First-principles data

## rhombohedral Ag3Cu2 (R-3m), neutral Ag vacancy (next to 9 Ag and 3 Cu), 35-atom cell, Ag-rich
DFT-PBEsol results
E_form: 0.96 eV

## triclinic As2Ga7N2P3 (P1), neutral Ga vacancy (site 6 of 7), 28-atom cell, from the pure elements
MACE-MPA-0 (machine-learned potential) results
E_form: 2.89 eV

## monoclinic Cu3Ni (C2/m), neutral Cu vacancy (site 2 of 3), 32-atom cell, Ni-rich
DFT-r2SCAN results
E_form: 1.41 eV

## triclinic Ga3In5S4Se4 (P1), neutral Se vacancy (site 4 of 4), 32-atom cell, from the pure elements
DFT (LDA) results
remark: doubtful: it includes the strain energy of another functional's geometry
E_form: 2.10 eV

## orthorhombic Hf2InPt2Sb (Fdd2), neutral In vacancy, 24-atom cell, from the pure elements
DFT-HSE06 results
remark: doubtful: it includes the strain energy of another functional's geometry
E_form: 4.31 eV

## monoclinic Au2CsK3Sb2 (Pm), neutral Cs vacancy, 32-atom cell, from the pure elements
DFT-PBEsol results
E_form: 1.44 eV

## triclinic HfO6Ti2 (P1), neutral interstitial Li atom, 36-atom cell, from the pure elements
DFT-HSE06 results
E_form: -2.39 eV

## Y3Mn3S8 (R-3m), neutral S-on-Mn antisite (6-fold site), 28-atom cell, from the pure elements
DFT-PBEsol results
remark: not the ground state
E_form: 3.04 eV

## cubic GaMgNiRu (F-43m), neutral Ni-on-Mg antisite defect, 32-atom cell, from the pure elements
r2SCAN+rVV10 results
remark: doubtful
E_form: 0.37 eV

## CaLa2CSn (P4/mmm), neutral La interstitial, 30-atom cell, from the pure elements
DFT-PBEsol results
E_form: 3.29 eV

## KNa4I5 (Immm), neutral I vacancy (site 2 of 3), 30-atom cell, from the pure elements
PET-OMat-S (machine-learned potential) results
E_form: 2.98 eV

## orthorhombic C3MoY3 (Cmcm), neutral Mo-on-Y antisite defect (site 1 of 2), 28-atom cell, from the pure elements
DFT-HSE06 results
remark: doubtful: it includes the strain energy of another functional's geometry
E_form: 1.54 eV

## tetragonal CuMgPt2Ti2Zn2 (P-4m2), neutral Cu-on-Ti antisite defect, 32-atom cell, from the pure elements
BEEF-vdW results
remark: doubtful: it includes the strain energy of another functional's geometry
E_form: 0.92 eV

## tetragonal NNi2Si2Sr (I4/mmm), neutral Ni vacancy, 30-atom cell, from the pure elements
DFT-r2SCAN results
E_form: 2.09 eV

## rhombohedral ordered Hf0.5Ti0.5N (R-3m), neutral Hf vacancy, 28-atom cell, from the pure elements
DFT-PBEsol results
E_form: 2.46 eV

## Ruddlesden-Popper Al2Gd2O7Sr, neutral Al vacancy, 48-atom cell, from the pure elements
SevenNet-0+D3(BJ) (machine-learned potential) results
E_form: 11.26 eV

## monoclinic InSSe (P21/c), neutral interstitial H atom, 24-atom cell, from the pure elements
SOGGA11 results
remark: doubtful: it includes the strain energy of another functional's geometry
E_form: 1.04 eV

## trigonal Ba3Cu2O9Ru (P-3m1), neutral O vacancy (next to 2 Cu), 30-atom cell, from the pure elements
DFT-PBEsol results
E_form: 0.68 eV

## PbC2N2S2 (C2/c), neutral N interstitial, 28-atom cell, from the pure elements
DFT-PBEsol results
E_form: 1.87 eV

## monoclinic ordered Sn0.25Ge0.75Te (Pm), neutral Ge vacancy (site 3 of 3), 32-atom cell, from the pure elements
r2SCAN+rVV10 results
E_form: 0.23 eV

## orthorhombic Ni2Sc5Sn (Fmmm), neutral Ni-on-Sn antisite defect, 32-atom cell, from the pure elements
PET-OMat-S (machine-learned potential) results
E_form: 1.17 eV

## tetragonal Ca4NPd2 (I4/mmm), neutral N vacancy, 35-atom cell, from the pure elements
MACE-MPA-0 (machine-learned potential) results
E_form: 1.34 eV

## CuI, neutral Cu vacancy in a sheet, 36-atom cell, I-rich
DFT-PBEsol results
E_form: -0.65 eV

## tetragonal AuIn8Y2 (P4/mmm), neutral interstitial Y, 33-atom cell, from the pure elements
PET-OMAD-S (machine-learned potential) results
E_form: -0.24 eV

## cubic Cr5V3 (Im-3m), neutral Cr vacancy (next to 2 Cr and 6 V), 32-atom cell, Cr-rich
DFT-r2SCAN results
E_form: 3.00 eV

## SrCuGe (P4/nmm), neutral Cu vacancy, 24-atom cell, from the pure elements
PET-OMat-S (machine-learned potential) results
E_form: 0.78 eV

## Hf2NbAl (P4/mmm), neutral Al-on-Hf antisite, 32-atom cell, from the pure elements
DFT-HSE06 results
remark: doubtful: it includes the strain energy of another functional's geometry
E_form: -0.99 eV

## monoclinic Al3GaIn2Sb6 (Pm), neutral Sb vacancy (site 5 of 6), 24-atom cell, from the pure elements
DFT-r2SCAN results
E_form: 2.95 eV

## monoclinic Hf2RuSi2 (C2/m), neutral Hf vacancy (16-fold site), 30-atom cell, from the pure elements
r2SCAN+SOC results
remark: doubtful: it includes the strain energy of another functional's geometry
E_form: 3.86 eV

## monoclinic B2O5SrZn (C2), neutral O vacancy (site 3 of 3), 27-atom cell, from the pure elements
TPSS results
remark: doubtful: it includes the strain energy of another functional's geometry
E_form: 4.86 eV

## orthorhombic In5Sc3 (Cmmm), neutral In vacancy (site 1 of 3), 32-atom cell, Sc-rich
r2SCAN+SOC results
E_form: 0.15 eV

## tetragonal AgAu2Y3 (P4/mmm), neutral Au vacancy, 24-atom cell, from the pure elements
SevenNet-0 (machine-learned potential) results
E_form: 1.77 eV